First-principles data

According to r2SCAN on HSE06 geometries, a La-on-Hf substitution neighboring a Zr-on-Hf substitution (La_Hf–Zr_Hf) in ferroelectric orthorhombic hafnium oxide (charge 0, spin 1/2, about C1 symmetry, nucleus: Hf with 7 O at 2.03 to 2.26 Å, 4.01 Å from the atom with the most spin) (remark: a lower, rearranged state exists; the electron may be partly the host's own; the isotropic part lacks core polarization) has a ¹⁷⁷Hf Fermi contact hyperfine interaction of 10.3 MHz and a ¹⁷⁷Hf anisotropic hyperfine parameter b (A∥ = a + 2b) of 5.05 MHz.